Simulation summary

formula  symmetry  case  method  remark  result
trigonal Co$_{2}$AlSi$_{2}$  P-3m1  interstitial boron atom (B$_{i}$)  r²SCAN  with one Al atom pushed out of its site, with the framework broken  B–host binding energy for a single guest atom -1.66 eV
HfZr5N4  C2/m  interstitial B  r²SCAN  -  B–host binding energy for a single guest atom 1.79 eV; relaxation volume of one B interstitial 5.6 Å^3; change in total magnetic moment of the cell on adding one B atom 0.00 μB
monoclinic Hf$_{5}$TiC$_{5}$  C2/m  interstitial boron atom (B$_{i}$)  r²SCAN  -  B–host binding energy for a single guest atom 1.38 eV; relaxation volume of one B interstitial 4.3 Å^3; change in total magnetic moment of the cell on adding one B atom 0.00 μB
Zr3Zn3N  Fd-3m  interstitial B  r²SCAN  -  B–host binding energy for a single guest atom 0.51 eV; relaxation volume of one B interstitial 7.6 Å^3; change in total magnetic moment of the cell on adding one B atom 1.54 μB
orthorhombic TaW$_{3}$  Immm  interstitial boron atom (B$_{i}$)  r²SCAN  -  B–host binding energy for a single guest atom -1.35 eV; relaxation volume of one B interstitial 10.5 Å^3; change in total magnetic moment of the cell on adding one B atom 0.00 μB
hexagonal NiCu$_{15}$  P-6m2  interstitial boron atom (B$_{i}$)  r²SCAN  -  B–host binding energy for a single guest atom -0.96 eV; relaxation volume of one B interstitial 10.1 Å^3; change in total magnetic moment of the cell on adding one B atom 0.00 μB
monoclinic W$_{11}$Mo$_{5}$  Pm  interstitial boron atom (B$_{i}$)  r²SCAN  -  B–host binding energy for a single guest atom -1.96 eV; relaxation volume of one B interstitial 9.2 Å^3; change in total magnetic moment of the cell on adding one B atom 0.00 μB
tetragonal ZrNbAl$_{6}$  P4/mmm  interstitial boron atom (B$_{i}$)  r²SCAN  -  B–host binding energy for a single guest atom -0.76 eV; relaxation volume of one B interstitial 0.4 Å^3; change in total magnetic moment of the cell on adding one B atom 0.00 μB